splitting of SiH(CH3)3* into SiH(CH3)2* and CH3* on the (0001) face of ruthenium with preadsorbed oxygen at 9.8 × 10¹⁴ cm⁻², 1.02 nm² surface supercell | harmonic transition-state theory on r2SCAN+rVV10//rev-vdW-DF2 (remark: the same calculation in rev-vdW-DF2 missed its lab check on clean surfaces' barriers; the barrier may be too high, as the path starts above the reactants' lowest state; the layer rearranges into a higher form than its reference, and a lower one may exist; any barrier to entering the layer is left out; DFT didn't follow the whole path; may be too fast, as any rise to the separated fragments isn't counted) | log10 of the reactive sticking coefficient at 300 °C, neglecting site blocking by the layer: -4.6